Simulation summary

Task: estimate the GGA-PBEsol result for CrScC2 [P4/nmm, tetragonal].
Answer: lowest Γ-point phonon frequency excluding acoustic modes (imaginary reported as negative) 109.6 cm-1

Task: estimate the PET-OMat-S (machine-learned potential) result for Al3PtCo4 [P4mm, tetragonal].
Answer: lowest Γ-point phonon frequency excluding acoustic modes (imaginary reported as negative) 89.10 cm-1

Task: estimate the SevenNet-0 (machine-learned potential) result for RuAg3F7 [Cm, monoclinic].
Answer: lowest Γ-point phonon frequency excluding acoustic modes (imaginary reported as negative) 21.38 cm-1

Task: estimate the rVV10 result for GeH3Br [Cmc21].
Answer: lowest Γ-point phonon frequency excluding acoustic modes (imaginary reported as negative) 43.39 cm-1

Q: What does MACE-MPA-0 (machine-learned potential) give for SnCu4Pd [F-43m, cubic]?
A: The lowest Γ-point phonon frequency excluding acoustic modes (imaginary reported as negative) is 54.06 cm-1.

Task: estimate the SevenNet-0 (machine-learned potential) result for CuV3 [Cmmm, orthorhombic] (remark: doubtful: it relaxed to a cell whose proportions differ from the given one's by over 8%).
Answer: lowest Γ-point phonon frequency excluding acoustic modes (imaginary reported as negative) 76.58 cm-1

Task: estimate the SOGGA result for RuNiPtGa [F-43m].
Answer: lowest Γ-point phonon frequency excluding acoustic modes (imaginary reported as negative) 138.6 cm-1

Q: What does GGA-PBEsol give for Nb3W5 [Im-3m]?
A: The lowest Γ-point phonon frequency excluding acoustic modes (imaginary reported as negative) is 143.7 cm-1.

Q: What does PET-OMAD-S (machine-learned potential) give for Ca4Cu8SnGeAs6 [I-42m]?
A: The lowest Γ-point phonon frequency excluding acoustic modes (imaginary reported as negative) is 29.32 cm-1.

Q: What does SevenNet-l3i5 (machine-learned potential) give for divanadium nitride [P42/mnm, tetragonal]?
A: The lowest Γ-point phonon frequency excluding acoustic modes (imaginary reported as negative) is -64.40 cm-1.

Task: estimate the LDA result for AgRbSiCl6 [P312, trigonal].
Answer: lowest Γ-point phonon frequency excluding acoustic modes (imaginary reported as negative) -35.22 cm-1

Q: What does HSE give for Sn4Ag2Pt [C2/m, monoclinic]?
A: The lowest Γ-point phonon frequency excluding acoustic modes (imaginary reported as negative) is 50.16 cm-1.

Task: estimate the HSE result for PbRuLaSi [P21/m, monoclinic].
Answer: lowest Γ-point phonon frequency excluding acoustic modes (imaginary reported as negative) 46.04 cm-1

Q: What does GGA-PBEsol give for Zr6C2N [P-31m, trigonal]?
A: The lowest Γ-point phonon frequency excluding acoustic modes (imaginary reported as negative) is 158.2 cm-1.

Q: What does MACE-MPA-0 (machine-learned potential) give for AlIrZrBa [F-43m, cubic]?
A: The lowest Γ-point phonon frequency excluding acoustic modes (imaginary reported as negative) is 79.68 cm-1.

Task: estimate the AM05 result for SnFeBe4 [F-43m, cubic].
Answer: lowest Γ-point phonon frequency excluding acoustic modes (imaginary reported as negative) 200.1 cm-1

Q: What does HSE give for CoCu [Pmma, orthorhombic] (remark: doubtful)?
A: The lowest Γ-point phonon frequency excluding acoustic modes (imaginary reported as negative) is -383.8 cm-1.

Q: What does GGA-PBEsol give for MoAl6O12 [R-3, rhombohedral]?
A: The lowest Γ-point phonon frequency excluding acoustic modes (imaginary reported as negative) is 197.8 cm-1, the one-third of the trace of the high-frequency dielectric tensor is 4.731, the isotropically averaged refractive index n(λ → ∞) is 2.175 and the birefringence Δn (ne − no) is -0.040.

Q: What does SevenNet-0 (machine-learned potential) give for TiNi2Pd [P4/mmm] (remark: doubtful: it relaxed to a cell whose proportions differ from the given one's by over 8%)?
A: The lowest Γ-point phonon frequency excluding acoustic modes (imaginary reported as negative) is 115.7 cm-1.

Q: What does GGA-PBEsol give for Sn4InNi2Au [P-3m1, trigonal]?
A: The lowest Γ-point phonon frequency excluding acoustic modes (imaginary reported as negative) is 56.08 cm-1.

Q: What does GGA-PBEsol give for CuNiCoW [Pmmm, orthorhombic]?
A: The lowest Γ-point phonon frequency excluding acoustic modes (imaginary reported as negative) is 119.1 cm-1.

Q: What does PET-OMat-S (machine-learned potential) give for NbNi3Si2 [C2/m]?
A: The lowest Γ-point phonon frequency excluding acoustic modes (imaginary reported as negative) is 66.09 cm-1.

Task: estimate the r²SCAN result for AlScLu2O6 [C2/m, monoclinic] (under uniaxial strain of +3% in the [010] direction).
Answer: lowest Γ-point phonon frequency excluding acoustic modes (imaginary reported as negative) -45.29 cm-1, one-third of the trace of the high-frequency dielectric tensor 4.146 and isotropically averaged refractive index n(λ → ∞) 2.036

Task: estimate the SevenNet-0 (machine-learned potential) result for CrWSi4C6 [P3m1, trigonal].
Answer: lowest Γ-point phonon frequency excluding acoustic modes (imaginary reported as negative) 61.83 cm-1

Q: What does GGA-PBEsol give for CdCsCO3F [P-6m2, hexagonal]?
A: The lowest Γ-point phonon frequency excluding acoustic modes (imaginary reported as negative) is -294.0 cm-1, the one-third of the trace of the high-frequency dielectric tensor is 3.149 and the isotropically averaged refractive index n(λ → ∞) is 1.774.

Task: estimate the MACE-MPA-0 (machine-learned potential) result for Al3Mn2RhHf3 [P-62m, hexagonal] (remark: doubtful: it relaxed to a cell whose proportions differ from the given one's by over 8%).
Answer: lowest Γ-point phonon frequency excluding acoustic modes (imaginary reported as negative) 74.12 cm-1

Q: What does PET-OMat-S (machine-learned potential) give for Ce4CuIn3 [P4/mmm]?
A: The lowest Γ-point phonon frequency excluding acoustic modes (imaginary reported as negative) is 40.46 cm-1.

In the lab, HfO2 (phase not stated) shows an electronic permittivity of 4 (refractive index squared) and a refractive index of 1.95 (infrared).
Task: estimate the GGA-PBEsol result for anatase HfO2 [I41/amd].
Answer: lowest Γ-point phonon frequency excluding acoustic modes (imaginary reported as negative) 117.5 cm-1, one-third of the trace of the high-frequency dielectric tensor 4.140, isotropically averaged refractive index n(λ → ∞) 2.035 and birefringence Δn (ne − no) -0.025

Task: estimate the SevenNet-l3i5 (machine-learned potential) result for Al3Au8Mg4Si [Pm-3m, cubic].
Answer: lowest Γ-point phonon frequency excluding acoustic modes (imaginary reported as negative) -29.80 cm-1

Task: estimate the GGA-PBEsol result for BaAgCrTe3 [P21/m] (spins ferromagnetic).
Answer: lowest Γ-point phonon frequency excluding acoustic modes (imaginary reported as negative) 38.35 cm-1

Task: estimate the SevenNet-l3i5 (machine-learned potential) result for Sn2In3Ni6Pd [P-3m1, trigonal].
Answer: lowest Γ-point phonon frequency excluding acoustic modes (imaginary reported as negative) 33.83 cm-1

Q: What does HISS give for Cu7Pb [I4/mmm] (remark: doubtful: it relaxed to a cell whose proportions differ from the given one's by over 8%)?
A: The lowest Γ-point phonon frequency excluding acoustic modes (imaginary reported as negative) is 65.55 cm-1.